4H-SiC (No. 186), interstitial boron atom, 4H polytype, charge +1; r2SCAN + T-matrix (remark: not checked against measurements; the defect's scattering is probably a little low; a weak resonance can come from the cell's size); phonon-scattering resonance frequency f_res 6.7 THz
C (Fd-3m), Na on C's site, charge +1, 2 unpaired electrons; HSE06 (partly with r2SCAN force constants) + T-matrix (remark: not checked against measurements; leaves out scattering by the defect's spin or reorientation; rough, as its spin state depends on the k-points); phonon-scattering resonance frequency f_res 6.2 THz